Q: What does DFT (LDA) give for In₄BP₄Bi [Imm2, #44]?
A: The density of electronic states g(E) within roughly 0.2 eV on either side of the Fermi level is 0.123 states/eV per atom.